First-principles data

RPBE ΔSCF on r²SCAN+rVV10 geometries run on clean Ru(0001), N atom (in C8H20N2Si; bonded to 2 C and Si) of reacted SiH2(NEt2)2 (split into C8H20N2Si (on Ru) and 2 × H (on Ru)), θ = 0.63 nm⁻² (remark: its lab check passed, but had no case like this; other products may be lower) finished: BE(N 1s) relative to the Fermi edge with single-line experimental calibration = 398.10 eV
ωB97X-D3(BJ) run on encounter complex for gas-phase formation of Sc(N(CH3)2)Cl2 and SiH3Cl from ScCl3 and SiH3N(CH3)2 by ligand exchange, multiplicity: singlet finished: S_rel (298 K, 1 bar, separated reactants as zero) = -172.6 J/(mol K), Hirshfeld fragment charge (first reactant) = -0.33 e
transition-state theory on HSE06-D3(BJ)//r²SCAN+rVV10 run on a-MoO3 with 4.1 OH/nm² (Mo native oxide model), reaction O-H* + MoCl5 → O-MoCl4* + HCl (with that O pulled off the surface), 1.46 nm² supercell, gas pressure 10 Pa (remark: r2SCAN+rVV10 missed its lab check on sticking probabilities; an upper limit; from a constrained structure, not a true saddle; one patch of a glass that a learned potential made; with estimated vibrations) finished: Arrhenius activation energy referenced to the adsorbed state at 250 °C = 0.84 eV, decadic logarithm of the rate coefficient in s⁻¹ for reaction out of the adsorbed state at 250 °C = 4.9, decadic logarithm of the reaction probability per incident molecule at 250 °C = -4.4
r²SCAN+rVV10//rev-vdW-DF2 run on Ni/Si-terminated NiSi(111) with adsorbed NiCl2 (remark: the same calculation in rev-vdW-DF2 missed its lab check) finished: adsorption energy E_ads (negative = bound) = -4.05 eV, ΔE_f (vs. Ni(s), HCl(g), H2(g)) = -2.98 eV
ωB97M-V//ωB97X-D3(BJ) run on the gas-phase dissociation NbO2Cl⁻ → NbO2 + Cl⁻ (remark: not checked against measurements) finished: energy change on dissociation at 0 K = 3.65 eV
HSE06 run on InGaZnO4 (space group P2/m), N on O's site next to Zn on Ga's site, Ga and Zn ordered in rows, charge +3, spin 1/2, on the O site with 1 Ga and 3 In at a mean 2.15 Å, about C1 symmetry, nucleus: In with 6 O at 2.12 to 2.32 Å, 3.07 Å from the atom with the most spin (remark: the isotropic part lacks core polarization) finished: principal ¹¹⁵In hyperfine coupling constant of smallest magnitude = 42.7 MHz, ¹¹⁵In A-tensor principal component (middle in magnitude) = 42.8 MHz, A(¹¹⁵In) principal value (largest in magnitude) = 49.6 MHz
GGA-PBEsol run on NH2/H-terminated Si(100)-(2×1) (one of each per dimer, all NH2 on the same side of the dimer row), band of the antisymmetric Si-N stretch of NH bonded to two Si (one mode per cell) at the reacting site after the step N-H* + SiMe3(NMe2) → N-SiMe3* + HNMe2, cell area 1.2 nm² (remark: not checked against measurements; the product may have lower forms; rough, from few k-points) finished: infrared intensity per cell, sum of the two in-plane polarizations = 130 km/mol
r²SCAN run on amorphous In-Ga-Zn oxide (In:Ga:Zn = 1:3:2), O atom (bonded to 2 In, 1 Ga and 1 Zn; to 1 In, 1 Ga and 1 Zn without the defect; 3.44 Å from the defect) at interstitial H (charge -1; as a hydroxyl; nearest metals Ga at 2.4 Å, Zn at 2.5 Å, In at 3.1 Å, Ga at 3.4 Å and Zn at 3.7 Å) (remark: not checked against measurements; a learned potential made the glass; it may ionize in a larger cell; metals trap two of the electrons, and in HSE06 such forms are almost never as stable as charge +1; without the cell's charged background, about 0.2 eV higher per unit of positive charge; with the core hole its sign may differ) finished: initial-state O 1s core-level binding energy shift relative to the O average in the defect-free film = -0.37 eV, O 1s binding energy shift without final-state effects, relative to the same atom in the absence of the defect = 0.12 eV
PBE0-D3(BJ)//ωB97X-D3(BJ) run on gas-phase dissociative ionization e⁻ + ZnHPh → ZnH + Ph⁺ + 2 e⁻ (remark: not checked against measurements) finished: thermochemical threshold E_th(0 K) = 11.61 eV
r²SCAN ΔSCF run on a-GaZnO (Ga:Zn = 5:1), Ga atom (neighbours O at 1.88, 1.91, 2.04 and 2.07 Å; H at 1.59 Å; nearest metal Ga at 2.90 Å; 1.58 Å from the defect) at an O vacancy holding one H (charge -1; as H on metal; the missing O was bonded to 3 Ga; nearest metals Ga at 1.5 Å, Ga at 1.7 Å, Ga at 1.9 Å, Ga at 3.3 Å and Ga at 3.5 Å) (remark: not checked against measurements; a learned potential made the glass; metals trap two of the electrons, and in HSE06 such forms are almost never as stable as charge +1; without the cell's charged background, about 0.2 eV higher per unit of positive charge) finished: Ga 2p core-level shift (CLS) from the mean Ga binding energy in the pristine film = -0.34 eV
r²SCAN run on Ni3Al (space group No. 221), migration of the O interstitial, O surrounded by 1 Al and 3 Ni at the rate-determining saddle point for three-dimensional diffusion (remark: run without spin, though r2SCAN would give the crystal moments) finished: shortest oxygen-aluminum distance = 1.76 Å, shortest oxygen-nickel distance = 1.78 Å, distance between the O atom and the closest Al site of the perfect lattice = 1.41 Å, O jump distance = 1.51 Å
transition-state theory on HSE06-D3(BJ)//r²SCAN+rVV10 with a ωB97M-V cluster correction run on α-cristobalite SiO2(101) with 4.9 Si-H per nm², etch step (*O)3SiH + HF(g) → (*O)2SiHF + *OH (HF breaking the Si-O back bond), 1.63 nm² surface cell (remark: r2SCAN+rVV10 missed its lab check on barriers) finished: log10 of the rate of passage through the TS in s⁻¹ per free site from the gas-phase reactant at 1 Torr and 25 °C = -13.0, log10 of the rate of passage through the TS in s⁻¹ per free site from the gas-phase reactant at 1 Torr and 250 °C = -6.3, log10 of the rate of passage through the TS in s⁻¹ per free site from the gas-phase reactant at 1 Torr and 600 °C = -2.7, log10 of the rate constant in s⁻¹ for reaction from the adsorbed state at 25 °C = -7.5, log10 of the rate constant in s⁻¹ for reaction from the adsorbed state at 250 °C = 0.7